First-principles data

DFT-r2SCAN gives Ba2CuO2Br (R-3m) (remark: without LO-TO splitting) a highest zone-center phonon of 651 cm⁻¹.